First-principles data

- amorphous SiCN:H dielectric whose H atomic fraction is 39% (represented by Si36N22C28H54), reaction Si-H + H2 → Si-H + H2 of one molecule with one Si-H bond, at one 1.49 Å bond picked for a low transition state, with the attacked Si bonded to 1 H, 2 N and 1 C, and the leaving H to 1 Si, before the molecule comes: r²SCAN+rVV10 (remark: the glass is a bond-switching model) Bader charge of the attacked Si 2.89 e, Bader charge of the leaving H -0.69 e
- a-SiC:H with 42 at.% H (modeled as Si40C44H60), reaction Si-CH3 + HF → Si-F + CH4 of one molecule with one Si-CH3 bond, at one 1.88 Å bond picked as typical, with the attacked Si bonded to 1 H and 3 C, and the leaving C to 3 H and 1 Si at angles of 109°, 111° and 115° to the bond, with the molecule beside it, before it reacts: r²SCAN+rVV10 (remark: the glass is a bond-switching model) Bader charge of the attacked Si 2.74 e, Bader charge of the leaving C -0.76 e, Bader charge of the molecule's F -0.80 e, Bader charge of the transferred H 0.70 e